DFT results

| Compound | Space group | Theory | Average DOS within approximately ±0.2 eV of the Fermi level [states/eV per atom] |
|---|---|---|---|
| SnMoSSe₃ | Pm | rev-vdW-DF2 | 0.367 |
| Rh2Mg3 | P-3m1 | LAK | 0.349 |